formula & symmetry & system & method & remark & result \\
\hline
ordered Sb$_{2}$SSe$_{0.5}$Te$_{1.5}$ & Cm & 2D sheet, 1 monolayer & rVV10 & - & energy of cleavage 0.45 J/m^2 \\
SrAg2Zn & R-3m & - & PBEsol & - & lowest q = 0 optical phonon frequency ν$_{opt}$ (minus sign if imaginary) 61.37 1/cm \\
Mg3RhCu2 & P4/mmm & (110) surface, 4.4 Å film & PBEsol & - & work function 3.50 eV \\
HgSe & P4$_{2}$/mnm & silver at the mercury position (Ag$_\text{Hg}$), sublattice concentration 1/16 & LDA & doubtful & net spin magnetization integrated over the cell 0.001 Bohr magnetons; largest local magnetic moment (spin contribution) 0.000 Bohr magnetons \\